DFT results

formula  space group  system  theory  remark  result
amorphous In-Ga-Zn-O (In:Ga:Zn = 10:1:1)  -  interstitial H (charge 0; as H on metal; nearest metals Zn at 1.8 Å, In at 2.4 Å, Ga at 2.7 Å, In at 3.0 Å and Ga at 3.1 Å)  HSE06 hybrid DFT  not checked against measurements; a learned potential made the glass  energy relative to the mean of the two neighbouring charge states, positive if this form is never stable, counting only the hydride at -1 2.44 eV
reaction HfCpCl2* → HfCl2* + (Cp)* on Hf/N-terminated HfN(100)  -  -  optB88-vdW//rev-vdW-DF2  the same calculation in rev-vdW-DF2 missed its lab check; a much lower path may exist; DFT didn't follow the whole path  reaction barrier measured from the adsorbed reactant 1.24 eV
amorphous HfO2 on amorphous InGa3Zn2O8  -  O atom (bonded to 1 H at 1.00 Å, 1 Ga at 1.88 Å and 1 In at 2.12 Å; bonded to the added H; 2.5 Å into the amorphous InGa3Zn2O8 from the interface) at a Ga vacancy with added 2 H (charge -1; 2.9 Å into the amorphous InGa3Zn2O8 from the interface) in a stack  HSE06 hybrid DFT  one small model of the interface; includes a wider rearrangement of the stack  IAO partial charge on O in the ground state -0.79 e
bare (100)-oriented TiN surface  -  ordered monolayer of the phosphonic acid C11H23O3P (R-PO(OH)2 → RPO3H* + ½ H2, R = undec-10-enyl), grafting density 4.48 molecules/nm², 2 per simulation cell  r²SCAN+rVV10 on rev-vdW-DF2 geometries  this kind of calculation missed its lab check; such changes were mostly too negative  change in work function after coating (Δφ) 0.86 eV
Si(100)-2×1 slab with the dangling bond of every dimer atom saturated by one H  -  reaction Si-H* + InCl3 → Si-InCl2* + HCl (ligand exchange on a hydrogen-ended surface), cell area 1.18 nm²  RPBE//r²SCAN+rVV10  not checked against measurements  ΔE_ads of the pre-reaction complex (negative when bound) 0.24 eV
amorphous Ga-Zn-O with Ga:Zn = 1:1  -  metal with a share of the trapped electrons at interstitial H (charge -1; with two electrons trapped on metals)  HSE06 on r²SCAN geometries  such values missed their lab check; a learned potential made the glass; some sites may ionize in a larger cell; most sites include a lasting rearrangement of the glass  arithmetic mean of the unsigned ⁷¹Ga quadrupole couplings C_Q (eQV_zz/h) at 38 such gallium sites 27.3 MHz; minimum magnitude of C_Q(⁷¹Ga) over 38 such Ga sites 10.6 MHz; largest magnitude of the ⁷¹Ga quadrupole coupling constant C_Q over 38 sites where the metal is Ga 43.9 MHz; SD (1σ) of absolute ⁷¹Ga C_Q values (38 Ga sites) 7.2 MHz
rearranged form of fluorinated α-Al2O3(1-102), with terminal F and bridging F, after replacing 1.6 O per nm² by 2 F each  -  1.22 nm² supercell  r²SCAN+rVV10  a rebuilt layer, which a real surface needn't reach  HOMO level of the slab's upper half relative to vacuum -9.34 eV; conduction band minimum of the slab's upper half relative to vacuum -2.84 eV
wet chemical oxidation of the Ge-Si bond in SiGe (cluster model Ge(SiH3)(OH)F-SiH3) by aqueous H2O2  -  stepwise oxidation mechanism, 3 additional explicit waters, etchant concentration 1 mol/L  ωB97M-V/C-PCM//B3LYP-D4  this method missed its lab check; rough, as its top isn't a saddle; ωB97M-V's barriers for Ge and SiGe are far above those from measured etch rates  Gibbs free energy barrier at 25 °C (largest rise from the reactants or any preceding minimum) 81.5 kJ mol⁻¹; log10 of the Eyring rate constant per bond (s⁻¹) at 25 °C and 1 M etchant -1.5
ordered In0.5Al0.5P  P-4m2  copper-on-aluminum substitution (CuAl), each chemical potential set to the energy per atom of the pure element  HSE06 hybrid DFT  not checked against measurements  formation energy ΔEf with the Fermi level at the center of the bandgap 2.38 eV; equilibrium charge state for a mid-gap Fermi level -2 e; formation energy at the VBM for charge state -1 3.60 eV; formation energy at the VBM for charge state -2 4.64 eV
product complex of the gas-phase ligand exchange Al(CH3)2Cl + Al(N(CH3)2)3 → Al(N(CH3)2)(CH3)2 + Al(N(CH3)2)2Cl  -  2S+1 = 1  ωB97X-D3(BJ)  -  Al–Cl distance (bond formed in the reaction) 2.14 Å; Al-Cl Mayer bond order (bond formed by the reaction) 1.14
(101) face of α-cristobalite (SiO2) bearing 4.9 single silanols (≡Si–OH) per square nanometre  -  reaction O-Nb(OEt)4* + H2O → O-Nb(OH)(OEt)3* + EtOH (co-reactant's ligand exchange; following O-H* + Nb(OEt)5 → O-Nb(OEt)4* + EtOH; the grafted Nb is bonded to one O and one OH of the surface), cell area 1.63 nm²  rev-vdW-DF2//r²SCAN+rVV10  r2SCAN+rVV10 missed its lab check on barriers  barrier height ΔE‡ referenced to the adsorbed reactant state 0.29 eV; ΔETS (vs. separated reactants) -0.53 eV; E(TS) − E(adsorbed products) 0.17 eV
aminated monoclinic HfO2(001), with 3.8 bridging NH2 and 3.8 bridging OH per nm²  -  etch step *Hf + *OH + HF(g) + NH3(g) → *Hf-F + H2O(g) + NH3(g) (HF turning OH into H2O, with NH3 as the proton's relay), 1.06 nm² cell  r²SCAN+rVV10  not checked against measurements; other bonds change too; the barrier may be largely the molecule's release from another site; the path doesn't form the gaseous product; the surface is metastable, as it has a lower form  reverse reaction barrier with the products still adsorbed 0.57 eV
alpha-Ga2O3  R-3c  Li on Ga's site  r2SCAN meta-GGA  -  d_min(Li–O), q = -2 1.96 Å; Li off-site displacement, q = -2 0.07 Å
amorphous In-Ga-Zn-O (In:Ga:Zn = 1:3:2)  -  Zn atom (bonded to 4 O and 1 H; to 4 O without the defect; 1.78 Å from the defect) at interstitial H (charge -1; as H on metal; nearest metals Ga at 1.6 Å, Zn at 1.8 Å, Ga at 3.1 Å, In at 3.2 Å and Ga at 3.3 Å)  LAK on r²SCAN geometries  such values missed their lab check; a learned potential made the glass; usually not the lowest form at this charge  C_Q (e²qQ/h) of ⁶⁷Zn 14.9 MHz
amorphous Ga-Zn-O with Ga:Zn = 5:1  -  Ga atom (bonded to 4 O; 3.44 Å from the defect) at an O vacancy (charge +2; the missing O was bonded to 3 Ga; nearest metals Ga at 1.6 Å, Ga at 2.2 Å, Ga at 2.6 Å, Ga at 3.3 Å and Ga at 3.4 Å)  r2SCAN meta-GGA  not checked against measurements; a learned potential made the glass; includes a lasting rearrangement of the glass; without the cell's charged background, about 0.2 eV higher per unit of positive charge; with the core hole its sign may differ  Ga 1s binding energy shift without final-state effects, relative to the Ga average in the defect-free film -0.27 eV; initial-state contribution to the Ga 1s binding energy shift, referenced to the same atom with no defect present 0.01 eV
the reaction CH3CH2I* → C2H5* + I* on Ru(0001) precovered with 0.6 cymene per nm²  -  1.59 nm² cell, cymene: p-cymene  RPBE//rev-vdW-DF2  any barrier to entering the layer is left out  energy of the activated complex relative to the reactant in the gas phase 0.32 eV
bare Pt(111) facet  -  reaction BCl3 → BCl2* + Cl* (dissociative adsorption), 1.07 nm² supercell  r²SCAN+rVV10  this method missed its lab check on barriers; its electronic state is in doubt  forward reaction barrier from the adsorbed state 0.10 eV; energy of the transition state above the separated reactants -1.10 eV; Ea,rev 0.11 eV; Ea,overall (largest energy increase from any state to a later one) 0.10 eV
2H-stacked MoSe2 (P63/mmc) in which tungsten substitutes for 4.17% of the molybdenum atoms (impurity density 6.7×10²⁰ cm⁻³)  -  periodically doped bulk layered solid, neutral dopants, cell held at the pristine r2SCAN+rVV10 size and shape, no spin-orbit interaction  r²SCAN on r²SCAN+rVV10 geometries  not checked against measurements  calculated bandgap of the undoped material 0.998 eV; calculated HOMO–LUMO gap of the doped supercell over the sampled k-points 1.001 eV
reaction Ir(cod)(Cp)* → Ir(cyclo[CCH2CH2CHCHCH2CH2CH])(Cp)* + H* on Ir(211) precovered with 1.6 (Cp) per nm²  -  1.82 nm² cell, cod: 1,5-cyclooctadiene  harmonic transition-state theory on r²SCAN+rVV10//rev-vdW-DF2  the same calculation in rev-vdW-DF2 missed its lab check on clean surfaces' barriers; an adsorbate's ring lies on the surface, and has nearly left its metal; the barrier may be far too high, as the path may not begin at the reactant's lowest pose; may be too fast, as any rise to the separated fragments isn't counted  lg(k_fwd/s⁻¹) at 200 °C 6.5; lg(k_fwd/s⁻¹) at 300 °C 7.6; lg(k_fwd/s⁻¹) at 400 °C 8.4
clean Ag(111) single-crystal surface  -  ordered monolayer of the amine C4H11N (R-NH2 → RNH2*, R = butyl), grafting density 3.97 molecules/nm², 2 per simulation cell  rev-vdW-DF2  not checked against measurements; not every molecule is bonded to the surface  ΔE_rxn per molecule (vs uncoated surface + gas, negative if favourable) -0.82 eV; SAM formation energy per area vs the unfunctionalized surface and gas-phase precursor (favorable when negative) -3.2 eV/nm²
Co  P63/mmc  (0001) cleavage through a layer of substitutional Cr on Co sites, Cr coverage 4.78 atoms nm⁻² or 1 per 4 primitive 1×1 cells, no net cell charge, cleavage through a 1.98 Å interlayer gap  DFT (PBEsol)  -  max. atomic magnetic moment (rigid opening displacement δ = 0.25 Å) 1.79 μB; max. atomic magnetic moment (rigid opening displacement δ = 0.45 Å) 1.92 μB; max. atomic magnetic moment (rigid opening displacement δ = 0.55 Å) 1.97 μB; max. atomic magnetic moment (rigid opening displacement δ = 0.65 Å) 2.02 μB; max. atomic magnetic moment (rigid opening displacement δ = 0.9 Å) 2.10 μB; max. atomic magnetic moment (rigid opening displacement δ = 1.4 Å) 2.18 μB
nitrogen dangling bond with three Ga neighbours plus an added F atom, near the interface of SiO2 grown on the polar faces of Al0.25Ga0.75N  -  1.1 Å into the Al0.25Ga0.75N from its (000-1) nitrogen-face interface with SiO2 (interface 2)  HISS  one site in one model; the site was built around H, so may be tight; a lower structure may be missing; the passivant doesn't stay bonded at the defect; the defect moves or rebonds away from this site; not checked against measurements  energy required to remove the F atom to a free neutral atom at fixed defect charge -1 1.44 eV; E_bind(F) (isolated-atom reference, exothermic positive, EF = E_CBM of Al0.25Ga0.75N) 3.05 eV
anatase TiO2 co-doped with 1 La substituting for Ti and 1 interstitial Li per 16 formula units  -  most stable of the configurations tested, unstressed, P1 space group, axes in the ideal anatase setting with a ≤ b  DFT-LDA  not checked against measurements  a-axis length 3.765 Å; b-axis length 3.791 Å; c-axis lattice constant 9.810 Å; volume per formula unit 35.00 Å3; largest deviation of α, β or γ from 90° 0.2 °
gas-phase dissociation IrCp(CO)(thf) → IrCp(CO) + THF  -  thf: tetrahydrofuran  PBE0-D3(BJ)//ωB97X-D3(BJ)  not checked against measurements; a ground state's spin is unsure  bond cleavage energy at 0 K 1.09 eV
wurtzite AlN with Y on 33.3% of the cation sites  -  (0001) film at -1% biaxial strain, one quasi-random Al32Y16N48 cell, uniform polarization reversal through the layered hexagonal structure  r2SCAN meta-GGA  the same calculation in r2SCAN+rVV10 missed its lab check; real films switch at far lower fields  forward-switching intrinsic Ec, from the steepest gradient of the energy–polarization path 34.7 MV/cm; intrinsic coercive field from max. dE/dP along the path, backward switching 35.1 MV/cm
cubic GaAs  -  pair made of an arsenic vacancy and a beryllium-on-gallium substitution (VAs–BeGa), charge +1, spin 1/2, about Cs symmetry, nucleus: As with 4 Ga at 2.45 to 2.47 Å, 2.45 Å from the atom with the most spin  r²SCAN on HSE06 geometries  this charge is never the stable one; the isotropic part lacks core polarization; in a test radical the isotropic part was over 25% off the all-electron value  isotropic hyperfine coupling to arsenic-75 47.4 MHz; ⁷⁵As dipolar hyperfine coupling A_dip (A∥ = A_iso + 2A_dip) 16.1 MHz
aqueous cleavage of the Si-Si bond of SiH2(NH2)-SiH3 (a cluster model of silicon-rich nitride) by HF2⁻  -  with 3 extra explicit water molecules and 1 M etchant, via an associative route  ωB97M-V/C-PCM//B3LYP-D4  this method missed its lab check  Gibbs free energy barrier at 25 °C (largest rise from the reactants or any preceding minimum) 54.1 kJ mol⁻¹; log10 of the Eyring rate constant per bond (s⁻¹) at 25 °C and 1 M etchant 3.3
reaction Ti(CH3)Cl3(g) + 33/8 SiH2I2(g) → TiSi2(s) + 1/4 SiI3CH3(g) + 15/8 SiI4(g) + 9/4 H2(g) + 3/4 CH4(g) + 3 HCl(g)  -  -  ωB97M(2) with measured sublimation enthalpies and rev-vdW-DF2's formation energy of the solid  the same calculation in ωB97M-V missed its lab check  reaction enthalpy at 298 K 0.36 eV
4H-SiC  P63mc  Si on C's site next to interstitial H, on the quasi-cubic site of C, net spin 0 μB at charge +1 and 1 μB at charge 0, in a metastable form at charge 0  HSE06 hybrid DFT  one charge is never the lowest (negative U); such barriers missed their lab check, and real ones can be far lower  non-radiative electron-capture barrier by Marcus theory, starting from charge state +1 0.03 eV; hole capture barrier Eb (classical, CCD, initial charge state q = 0) 0.81 eV; nonradiative hole capture barrier in the Marcus approximation, charge state 0 before capture 0.99 eV
MoP  P-6m2  calcium diffusion via vacancies, occupying the Mo lattice site, associated with a missing Mo atom  PBEsol on r²SCAN geometries  the same calculation in r2SCAN missed its lab check; a structure wasn't relaxed in its final electronic state  Q at fixed vacancy concentration 3.86 eV
neutral aqueous hydrolysis of Si(OH)F2–OSiH3 (a cluster mimicking SiO2) at the Si–O bond  -  A-type (associative) path, +1 explicit H2O, neat water  PBE0-D3(BJ)/SMD//B3LYP-D4  this method missed its lab check  Gibbs free energy change from the separated reactants to the product complex at 25 °C 14.8 kJ mol⁻¹
rutile SnO2  P42/mnm  Ru on Sn's site, charge +1, spin 3/2, about D2h symmetry, nucleus: O with 1 Ru at 1.98 Å and 2 Sn at 2.11 Å, 1.98 Å from the atom with the most spin, mean of 2 alike  HSE06 hybrid DFT  -  p-projected spin magnetization within the atom's PAW sphere 0.063 electrons